Computed values

monoclinic Ir$_{2}$NiCu$_{2}$Al$_{5}$ intermetallic (space group Cm), +3% biaxial strain in the (010) plane, other dimensions held / PET-OMAD-S (machine-learned potential) / strain energy E$_{s}$: 22.18 meV/atom / mean in-plane stress σ$_{∥}$ (positive = tensile): 7.722 GPa
rhombohedral magnesium nickel gallium oxide Mg$_{2}$NiGaO$_{6}$ (space group R3), +0.5% biaxial strain in the (0001) plane / vdW-DF2 / net magnetization: 0.1 Bohr magnetons per atom